Simulation summary

[HSE] ZrO2 in the polar orthorhombic Pca2_1 structure with Y replacing 6.25% of the cations and O vacancies on 1.56% (compensating) and 3.12% (uncompensated) of the O sites, stress-free, one quasi-random Zr30Y2O61 cell (remark: not checked against measurements): computed band gap (counting any defect levels) = 1.83 eV